Calculated properties

When the reaction SnCl4(g) + H* → SnCl3* + HCl(g) (exchange with a surface group; the two bonds swap partners) at a surface Si atom at a step's edge on H-terminated Si(001)-(2×1) with nonrebonded SB steps (4.73 nm² cell) is calculated with r2SCAN+rVV10 (remark: not checked against measurements), the E_a from the adsorbed state is 1.62 eV, the apparent activation energy (TS relative to the separated reactants) is 1.25 eV, the E_b,rev referenced to the adsorbed products is 1.50 eV and the energetic span δE, max(E_j − E_i) with state j after state i, desorption included is 1.62 eV.
We ran r2SCAN+rVV10 on the reaction Ge2H6(g) → GeH3* + GeH3* (dissociative adsorption) at two neighbouring rebonded atoms at a step's foot (bare Ge and bare Ge) on otherwise H-covered Si(001)-2×1 with rebonded SB steps (4.73 nm² cell) (remark: this method missed its lab check on barriers) and found that its E_a from the adsorbed state is 0.50 eV, its apparent activation energy (TS relative to the separated reactants) is -0.01 eV and its reverse barrier is 2.35 eV.